DFT results

palladium monosilicide (Pnma), at stoichiometry by PBEsol + transition-state theory with r2SCAN vibrations (remark: the same calculation in r2SCAN missed its lab check on diffusion in compounds; a lower path may exist) -> activation energy for net-transport (non-tracer) diffusion of whole formula units along the c axis at 300 °C 2.60 eV, log10 of the mass-transport (not tracer) diffusion coefficient of whole formula units in cm²/s at 100 °C along the c axis -36.7, log10 of the mass-transport (not tracer) diffusion coefficient of whole formula units in cm²/s at 300 °C along the c axis -24.4, log10 of the mass-transport (not tracer) diffusion coefficient of whole formula units in cm²/s at 400 °C along the c axis -21.0
CuAl2 (I4/mcm), stoichiometric crystal by PBEsol + transition-state theory with r2SCAN vibrations (remark: the same calculation in r2SCAN missed its lab check on diffusion in compounds; a lower path may exist) -> Arrhenius activation energy of the basal-plane mass-transport diffusion coefficient of complete formula units (not a tracer coefficient) at 300 °C 2.25 eV, log10 D of whole formula units (D in cm²/s, net transport, not tracer) at 100 °C, perpendicular to the c axis -30.0, log10 D of whole formula units (D in cm²/s, net transport, not tracer) at 300 °C, perpendicular to the c axis -19.3, log10 D of whole formula units (D in cm²/s, net transport, not tracer) at 400 °C, perpendicular to the c axis -16.4
Zr4Al3 (P6/mmm), stoichiometric crystal by r2SCAN + transition-state theory with r2SCAN vibrations (remark: this method missed its lab check on diffusion in compounds; leaves out a mechanism that could be faster; a lower path may exist) -> activation energy for net-transport (non-tracer) diffusion of whole formula units along the c axis at 300 °C 5.43 eV, log10 of the mass-transport (not tracer) diffusion coefficient of whole formula units in cm²/s at 100 °C along the c axis -71.1, log10 of the mass-transport (not tracer) diffusion coefficient of whole formula units in cm²/s at 300 °C along the c axis -45.5, log10 of the mass-transport (not tracer) diffusion coefficient of whole formula units in cm²/s at 400 °C along the c axis -38.4, c-axis Arrhenius prefactor of the net-transport diffusivity of formula units, non-tracer 200 cm²/s, activation volume of the effective mass-transport diffusion coefficient of complete formula units, non-tracer, ∥ c 0.46 atomic volumes
RhAl (Pm-3m), stoichiometric crystal by PBEsol + transition-state theory with r2SCAN vibrations (remark: the same calculation in r2SCAN missed its lab check on diffusion in compounds; a lower path may exist) -> local Arrhenius slope −k$_{B}$ ∂ln D/∂(1/T) at 300 °C for net-transport, non-tracer D of whole formula units 4.00 eV, log10 of the mass-transport (not tracer) diffusion coefficient of whole formula units in cm²/s at 100 °C -55.9, log10 of the mass-transport (not tracer) diffusion coefficient of whole formula units in cm²/s at 300 °C -37.1, log10 of the mass-transport (not tracer) diffusion coefficient of whole formula units in cm²/s at 400 °C -31.8
AlHf (Cmcm), at stoichiometry by PBEsol + transition-state theory with r2SCAN vibrations (remark: the same calculation in r2SCAN missed its lab check on diffusion in compounds; a lower path may exist) -> activation energy for net-transport (non-tracer) diffusion of whole formula units along the c axis at 300 °C 4.00 eV, log10 of the mass-transport (not tracer) diffusion coefficient of whole formula units in cm²/s at 100 °C along the c axis -54.8, log10 of the mass-transport (not tracer) diffusion coefficient of whole formula units in cm²/s at 300 °C along the c axis -35.9, log10 of the mass-transport (not tracer) diffusion coefficient of whole formula units in cm²/s at 400 °C along the c axis -30.7
rhodium silicide (P2$_{1}$3), at stoichiometry by r2SCAN + transition-state theory with r2SCAN vibrations (remark: this method missed its lab check on diffusion in compounds; a lower path may exist) -> local Arrhenius slope −k$_{B}$ ∂ln D/∂(1/T) at 300 °C for net-transport, non-tracer D of whole formula units 3.41 eV, log10 of the mass-transport (not tracer) diffusion coefficient of whole formula units in cm²/s at 100 °C -45.8, log10 of the mass-transport (not tracer) diffusion coefficient of whole formula units in cm²/s at 300 °C -29.7, log10 of the mass-transport (not tracer) diffusion coefficient of whole formula units in cm²/s at 400 °C -25.2, pre-exponential factor of the net-transport (non-tracer) diffusion coefficient of whole formula units 2 cm²/s, ΔV* for diffusion of whole formula units (net transport, not tracer) 1.52 atomic volumes
ScSi (Cmcm), 0.2 at.% excess Sc by RPBE + transition-state theory with r2SCAN vibrations (remark: the same calculation in r2SCAN missed its lab check on diffusion in compounds; a lower path may exist) -> local Arrhenius slope −k$_{B}$ ∂ln D/∂(1/T) at 300 °C for net-transport, non-tracer D of whole formula units along b 4.12 eV, log10 of the mass-transport (not tracer) diffusion coefficient of whole formula units in cm²/s at 100 °C along the b axis -56.2, log10 of the mass-transport (not tracer) diffusion coefficient of whole formula units in cm²/s at 300 °C along the b axis -36.8, log10 of the mass-transport (not tracer) diffusion coefficient of whole formula units in cm²/s at 400 °C along the b axis -31.4
Os2Al3 (I4/mmm), 0.2 at.% excess Al by PBEsol + transition-state theory with r2SCAN vibrations (remark: the same calculation in r2SCAN missed its lab check on diffusion in compounds; uses lower magnetic states in which it wasn't relaxed; a lower path may exist) -> activation energy for net-transport (non-tracer) diffusion of whole formula units along the c axis at 300 °C 5.05 eV, log10 of the mass-transport (not tracer) diffusion coefficient of whole formula units in cm²/s at 100 °C along the c axis -67.6, log10 of the mass-transport (not tracer) diffusion coefficient of whole formula units in cm²/s at 300 °C along the c axis -43.8, log10 of the mass-transport (not tracer) diffusion coefficient of whole formula units in cm²/s at 400 °C along the c axis -37.2
VSi2 (P6222), 0.2 at.% excess Si by r2SCAN + transition-state theory with r2SCAN vibrations (remark: this method missed its lab check on diffusion in compounds; leaves out a mechanism that could be faster; a lower path may exist; uses lower magnetic states in which it wasn't relaxed) -> activation energy for net-transport (non-tracer) diffusion of whole formula units along the c axis at 300 °C 4.72 eV, log10 of the mass-transport (not tracer) diffusion coefficient of whole formula units in cm²/s at 100 °C along the c axis -65.4, log10 of the mass-transport (not tracer) diffusion coefficient of whole formula units in cm²/s at 300 °C along the c axis -43.3, log10 of the mass-transport (not tracer) diffusion coefficient of whole formula units in cm²/s at 400 °C along the c axis -37.2, c-axis Arrhenius prefactor of the net-transport diffusivity of formula units, non-tracer 0.01 cm²/s, activation volume of the effective mass-transport diffusion coefficient of complete formula units, non-tracer, ∥ c 0.56 atomic volumes
AlRe$_{2}$ (I4/mmm), at stoichiometry by r2SCAN + transition-state theory with r2SCAN vibrations (remark: this method missed its lab check on diffusion in compounds; a lower path may exist) -> Arrhenius activation energy of the basal-plane mass-transport diffusion coefficient of complete formula units (not a tracer coefficient) at 300 °C 5.60 eV, log10 D of whole formula units (D in cm²/s, net transport, not tracer) at 100 °C, perpendicular to the c axis -74.6, log10 D of whole formula units (D in cm²/s, net transport, not tracer) at 300 °C, perpendicular to the c axis -48.2, log10 D of whole formula units (D in cm²/s, net transport, not tracer) at 400 °C, perpendicular to the c axis -40.9, basal-plane Arrhenius prefactor of the formula-unit diffusivity for net mass transport, non-tracer 10 cm²/s, ΔV* of the net-transport diffusivity of whole formula units (not tracer), in the basal plane 1.09 atomic volumes
pentatungsten trisilicide (I4/mcm), at stoichiometry by r2SCAN + transition-state theory with r2SCAN vibrations (remark: this method missed its lab check on diffusion in compounds; leaves out a mechanism that could be faster; a lower path may exist) -> Arrhenius activation energy of the basal-plane mass-transport diffusion coefficient of complete formula units (not a tracer coefficient) at 300 °C 6.72 eV, log10 D of whole formula units (D in cm²/s, net transport, not tracer) at 100 °C, perpendicular to the c axis -87.2, log10 D of whole formula units (D in cm²/s, net transport, not tracer) at 300 °C, perpendicular to the c axis -55.6, log10 D of whole formula units (D in cm²/s, net transport, not tracer) at 400 °C, perpendicular to the c axis -46.8, basal-plane Arrhenius prefactor of the formula-unit diffusivity for net mass transport, non-tracer 3000 cm²/s, ΔV* of the net-transport diffusivity of whole formula units (not tracer), in the basal plane 0.87 atomic volumes
zirconium trialuminide (I4/mmm), 0.2 at% Zr above stoichiometry, D0_23 (tI16) polymorph by r2SCAN + transition-state theory with r2SCAN vibrations (remark: this method missed its lab check on diffusion in compounds; may not be converged with the cell's size; a lower path may exist) -> activation energy for net-transport (non-tracer) diffusion of whole formula units along the c axis at 300 °C 3.46 eV, log10 of the mass-transport (not tracer) diffusion coefficient of whole formula units in cm²/s at 100 °C along the c axis -49.3, log10 of the mass-transport (not tracer) diffusion coefficient of whole formula units in cm²/s at 300 °C along the c axis -33.0, log10 of the mass-transport (not tracer) diffusion coefficient of whole formula units in cm²/s at 400 °C along the c axis -28.5, c-axis Arrhenius prefactor of the net-transport diffusivity of formula units, non-tracer 0.003 cm²/s, activation volume of the effective mass-transport diffusion coefficient of complete formula units, non-tracer, ∥ c 1.01 atomic volumes
Rh$_{2}$Si (Pnma), off-stoichiometric, +0.2 at.% Rh by PBEsol + transition-state theory with r2SCAN vibrations (remark: the same calculation in r2SCAN missed its lab check on diffusion in compounds; a lower path may exist) -> local Arrhenius slope −k$_{B}$ ∂ln D/∂(1/T) at 300 °C for net-transport, non-tracer D of whole formula units along b 3.20 eV, log10 of the mass-transport (not tracer) diffusion coefficient of whole formula units in cm²/s at 100 °C along the b axis -47.1, log10 of the mass-transport (not tracer) diffusion coefficient of whole formula units in cm²/s at 300 °C along the b axis -32.2, log10 of the mass-transport (not tracer) diffusion coefficient of whole formula units in cm²/s at 400 °C along the b axis -27.9
Ru2Si (Pnma), 0.2 at.% excess Ru by RPBE + transition-state theory with r2SCAN vibrations (remark: the same calculation in r2SCAN missed its lab check on diffusion in compounds; a lower path may exist) -> local Arrhenius slope −k$_{B}$ ∂ln D/∂(1/T) at 300 °C for net-transport, non-tracer D of whole formula units along b 3.33 eV, log10 of the mass-transport (not tracer) diffusion coefficient of whole formula units in cm²/s at 100 °C along the b axis -46.0, log10 of the mass-transport (not tracer) diffusion coefficient of whole formula units in cm²/s at 300 °C along the b axis -30.3, log10 of the mass-transport (not tracer) diffusion coefficient of whole formula units in cm²/s at 400 °C along the b axis -26.0
AlPt (P2$_{1}$3), off-stoichiometric, +0.2 at.% Pt by RPBE + transition-state theory with r2SCAN vibrations (remark: the same calculation in r2SCAN missed its lab check on diffusion in compounds; a lower path may exist) -> local Arrhenius slope −k$_{B}$ ∂ln D/∂(1/T) at 300 °C for net-transport, non-tracer D of whole formula units 1.68 eV, log10 of the mass-transport (not tracer) diffusion coefficient of whole formula units in cm²/s at 100 °C -27.0, log10 of the mass-transport (not tracer) diffusion coefficient of whole formula units in cm²/s at 300 °C -19.1, log10 of the mass-transport (not tracer) diffusion coefficient of whole formula units in cm²/s at 400 °C -16.9
Al4Ca (I4/mmm), 0.2 at.% excess Ca by PBEsol + transition-state theory with r2SCAN vibrations (remark: the same calculation in r2SCAN missed its lab check on diffusion in compounds; a lower path may exist) -> Arrhenius activation energy of the basal-plane mass-transport diffusion coefficient of complete formula units (not a tracer coefficient) at 300 °C 1.35 eV, log10 D of whole formula units (D in cm²/s, net transport, not tracer) at 100 °C, perpendicular to the c axis -22.1, log10 D of whole formula units (D in cm²/s, net transport, not tracer) at 300 °C, perpendicular to the c axis -15.6, log10 D of whole formula units (D in cm²/s, net transport, not tracer) at 400 °C, perpendicular to the c axis -13.8
TiAl$_{2}$ (Cmmm), 0.2 at.% Ti excess, a < b by PBEsol + transition-state theory with r2SCAN vibrations (remark: the same calculation in r2SCAN missed its lab check on diffusion in compounds; a lower path may exist) -> activation energy for net-transport (non-tracer) diffusion of whole formula units along the c axis at 300 °C 2.56 eV, log10 of the mass-transport (not tracer) diffusion coefficient of whole formula units in cm²/s at 100 °C along the c axis -38.4, log10 of the mass-transport (not tracer) diffusion coefficient of whole formula units in cm²/s at 300 °C along the c axis -26.2, log10 of the mass-transport (not tracer) diffusion coefficient of whole formula units in cm²/s at 400 °C along the c axis -22.9
LiAl$_{3}$ (Pm$\bar{3}$m), off-stoichiometric, +0.2 at.% Li by PBEsol + transition-state theory with r2SCAN vibrations (remark: the same calculation in r2SCAN missed its lab check on diffusion in compounds; a lower path may exist) -> local Arrhenius slope −k$_{B}$ ∂ln D/∂(1/T) at 300 °C for net-transport, non-tracer D of whole formula units 1.76 eV, log10 of the mass-transport (not tracer) diffusion coefficient of whole formula units in cm²/s at 100 °C -23.9, log10 of the mass-transport (not tracer) diffusion coefficient of whole formula units in cm²/s at 300 °C -16.0, log10 of the mass-transport (not tracer) diffusion coefficient of whole formula units in cm²/s at 400 °C -13.7
dinickel silicide (Pnma), off-stoichiometric, +0.2 at.% Ni by r2SCAN + transition-state theory with r2SCAN vibrations (remark: this method missed its lab check on diffusion in compounds; a lower path may exist) -> local Arrhenius slope −k$_{B}$ ∂ln D/∂(1/T) at 300 °C for net-transport, non-tracer D of whole formula units along b 2.12 eV, log10 of the mass-transport (not tracer) diffusion coefficient of whole formula units in cm²/s at 100 °C along the b axis -30.4, log10 of the mass-transport (not tracer) diffusion coefficient of whole formula units in cm²/s at 300 °C along the b axis -20.3, log10 of the mass-transport (not tracer) diffusion coefficient of whole formula units in cm²/s at 400 °C along the b axis -17.6, pre-exponential factor of the net-transport (non-tracer) diffusion coefficient of whole formula units along the b axis 0.02 cm²/s, pressure-derived activation volume V$_{a}$ of the formula-unit mass-transport diffusivity (non-tracer), along [010] 0.85 atomic volumes
yttrium monosilicide (Cmcm), off-stoichiometric, +0.2 at.% Y by RPBE + transition-state theory with r2SCAN vibrations (remark: the same calculation in r2SCAN missed its lab check on diffusion in compounds; a lower path may exist) -> local Arrhenius slope −k$_{B}$ ∂ln D/∂(1/T) at 300 °C for net-transport, non-tracer D of whole formula units along b 4.26 eV, log10 of the mass-transport (not tracer) diffusion coefficient of whole formula units in cm²/s at 100 °C along the b axis -58.0, log10 of the mass-transport (not tracer) diffusion coefficient of whole formula units in cm²/s at 300 °C along the b axis -37.9, log10 of the mass-transport (not tracer) diffusion coefficient of whole formula units in cm²/s at 400 °C along the b axis -32.3
NiAl (Pm-3m), 0.2 at.% excess Ni by PBEsol + transition-state theory with r2SCAN vibrations (remark: the same calculation in r2SCAN missed its lab check on diffusion in compounds; a lower path may exist) -> local Arrhenius slope −k$_{B}$ ∂ln D/∂(1/T) at 300 °C for net-transport, non-tracer D of whole formula units 2.91 eV, log10 of the mass-transport (not tracer) diffusion coefficient of whole formula units in cm²/s at 100 °C -42.8, log10 of the mass-transport (not tracer) diffusion coefficient of whole formula units in cm²/s at 300 °C -29.3, log10 of the mass-transport (not tracer) diffusion coefficient of whole formula units in cm²/s at 400 °C -25.4
ZrSi2 (Cmcm), stoichiometric crystal by RPBE + transition-state theory with r2SCAN vibrations (remark: the same calculation in r2SCAN missed its lab check on diffusion in compounds; a lower path may exist) -> activation energy for net-transport (non-tracer) diffusion of whole formula units along the c axis at 300 °C 4.33 eV, log10 of the mass-transport (not tracer) diffusion coefficient of whole formula units in cm²/s at 100 °C along the c axis -57.4, log10 of the mass-transport (not tracer) diffusion coefficient of whole formula units in cm²/s at 300 °C along the c axis -37.0, log10 of the mass-transport (not tracer) diffusion coefficient of whole formula units in cm²/s at 400 °C along the c axis -31.3
hafnium monosilicide (Pnma), at stoichiometry by PBEsol + transition-state theory with r2SCAN vibrations (remark: the same calculation in r2SCAN missed its lab check on diffusion in compounds; a lower path may exist) -> local Arrhenius slope −k$_{B}$ ∂ln D/∂(1/T) at 300 °C for net-transport, non-tracer D of whole formula units along b 5.76 eV, log10 of the mass-transport (not tracer) diffusion coefficient of whole formula units in cm²/s at 100 °C along the b axis -77.6, log10 of the mass-transport (not tracer) diffusion coefficient of whole formula units in cm²/s at 300 °C along the b axis -50.5, log10 of the mass-transport (not tracer) diffusion coefficient of whole formula units in cm²/s at 400 °C along the b axis -42.9
zirconium monosilicide (Cmcm), at stoichiometry by r2SCAN + transition-state theory with r2SCAN vibrations (remark: this method missed its lab check on diffusion in compounds; a lower path may exist) -> local Arrhenius slope −k$_{B}$ ∂ln D/∂(1/T) at 300 °C for net-transport, non-tracer D of whole formula units along b 6.78 eV, log10 of the mass-transport (not tracer) diffusion coefficient of whole formula units in cm²/s at 100 °C along the b axis -90.1, log10 of the mass-transport (not tracer) diffusion coefficient of whole formula units in cm²/s at 300 °C along the b axis -58.2, log10 of the mass-transport (not tracer) diffusion coefficient of whole formula units in cm²/s at 400 °C along the b axis -49.4, pre-exponential factor of the net-transport (non-tracer) diffusion coefficient of whole formula units along the b axis 20 cm²/s, pressure-derived activation volume V$_{a}$ of the formula-unit mass-transport diffusivity (non-tracer), along [010] 2.05 atomic volumes
Al$_{3}$Ni$_{2}$ (P$\bar{3}$m1), at stoichiometry by PBEsol + transition-state theory with r2SCAN vibrations (remark: the same calculation in r2SCAN missed its lab check on diffusion in compounds; leaves out a mechanism that could be faster; a lower path may exist) -> activation energy for net-transport (non-tracer) diffusion of whole formula units along the c axis at 300 °C 3.68 eV, log10 of the mass-transport (not tracer) diffusion coefficient of whole formula units in cm²/s at 100 °C along the c axis -50.2, log10 of the mass-transport (not tracer) diffusion coefficient of whole formula units in cm²/s at 300 °C along the c axis -32.8, log10 of the mass-transport (not tracer) diffusion coefficient of whole formula units in cm²/s at 400 °C along the c axis -28.0
pentamolybdenum trisilicide (I4/mcm), off-stoichiometric, +0.2 at.% Si by PBEsol + transition-state theory with r2SCAN vibrations (remark: the same calculation in r2SCAN missed its lab check on diffusion in compounds; a lower path may exist) -> activation energy for net-transport (non-tracer) diffusion of whole formula units along the c axis at 300 °C 3.46 eV, log10 of the mass-transport (not tracer) diffusion coefficient of whole formula units in cm²/s at 100 °C along the c axis -45.2, log10 of the mass-transport (not tracer) diffusion coefficient of whole formula units in cm²/s at 300 °C along the c axis -29.0, log10 of the mass-transport (not tracer) diffusion coefficient of whole formula units in cm²/s at 400 °C along the c axis -24.4
lutetium monosilicide (Cmcm), at stoichiometry by PBEsol + transition-state theory with r2SCAN vibrations (remark: the same calculation in r2SCAN missed its lab check on diffusion in compounds; a lower path may exist) -> Arrhenius activation energy of the a-axis mass-transport diffusion coefficient of complete formula units (not a tracer coefficient) at 300 °C 4.55 eV, log10[D$_{f}$.u. (cm² s⁻¹)] for net mass transport, not tracer diffusion, at 100 °C, ∥ a -61.8, log10[D$_{f}$.u. (cm² s⁻¹)] for net mass transport, not tracer diffusion, at 300 °C, ∥ a -40.3, log10[D$_{f}$.u. (cm² s⁻¹)] for net mass transport, not tracer diffusion, at 400 °C, ∥ a -34.4
niobium disilicide (P6$_{2}$22), at stoichiometry by PBEsol + transition-state theory with r2SCAN vibrations (remark: the same calculation in r2SCAN missed its lab check on diffusion in compounds; a lower path may exist) -> activation energy for net-transport (non-tracer) diffusion of whole formula units along the c axis at 300 °C 6.05 eV, log10 of the mass-transport (not tracer) diffusion coefficient of whole formula units in cm²/s at 100 °C along the c axis -81.0, log10 of the mass-transport (not tracer) diffusion coefficient of whole formula units in cm²/s at 300 °C along the c axis -52.5, log10 of the mass-transport (not tracer) diffusion coefficient of whole formula units in cm²/s at 400 °C along the c axis -44.6
NiAl$_{3}$ (Pnma), off-stoichiometric, +0.2 at.% Ni by r2SCAN + transition-state theory with r2SCAN vibrations (remark: this method missed its lab check on diffusion in compounds; leaves out a mechanism that could be faster; a lower path may exist) -> activation energy for net-transport (non-tracer) diffusion of whole formula units along the c axis at 300 °C 1.72 eV, log10 of the mass-transport (not tracer) diffusion coefficient of whole formula units in cm²/s at 100 °C along the c axis -25.9, log10 of the mass-transport (not tracer) diffusion coefficient of whole formula units in cm²/s at 300 °C along the c axis -17.8, log10 of the mass-transport (not tracer) diffusion coefficient of whole formula units in cm²/s at 400 °C along the c axis -15.5, c-axis Arrhenius prefactor of the net-transport diffusivity of formula units, non-tracer 0.002 cm²/s, activation volume of the effective mass-transport diffusion coefficient of complete formula units, non-tracer, ∥ c 0.13 atomic volumes
tantalum disilicide (P6$_{2}$22), off-stoichiometric, +0.2 at.% Ta by PBEsol + transition-state theory with r2SCAN vibrations (remark: the same calculation in r2SCAN missed its lab check on diffusion in compounds; a lower path may exist) -> activation energy for net-transport (non-tracer) diffusion of whole formula units along the c axis at 300 °C 1.98 eV, log10 of the mass-transport (not tracer) diffusion coefficient of whole formula units in cm²/s at 100 °C along the c axis -29.8, log10 of the mass-transport (not tracer) diffusion coefficient of whole formula units in cm²/s at 300 °C along the c axis -20.5, log10 of the mass-transport (not tracer) diffusion coefficient of whole formula units in cm²/s at 400 °C along the c axis -17.9
cobalt disilicide (Fm$\bar{3}$m), off-stoichiometric, +0.2 at.% Co by RPBE + transition-state theory with r2SCAN vibrations (remark: the same calculation in r2SCAN missed its lab check on diffusion in compounds; a lower path may exist) -> local Arrhenius slope −k$_{B}$ ∂ln D/∂(1/T) at 300 °C for net-transport, non-tracer D of whole formula units 3.38 eV
Al$_{3}$Pt$_{2}$ (P$\bar{3}$m1), off-stoichiometric, +0.2 at.% Al by PBEsol + transition-state theory with r2SCAN vibrations (remark: the same calculation in r2SCAN missed its lab check on diffusion in compounds; a lower path may exist) -> Arrhenius activation energy of the basal-plane mass-transport diffusion coefficient of complete formula units (not a tracer coefficient) at 300 °C 2.62 eV, log10 D of whole formula units (D in cm²/s, net transport, not tracer) at 100 °C, perpendicular to the c axis -39.1, log10 D of whole formula units (D in cm²/s, net transport, not tracer) at 300 °C, perpendicular to the c axis -26.8, log10 D of whole formula units (D in cm²/s, net transport, not tracer) at 400 °C, perpendicular to the c axis -23.3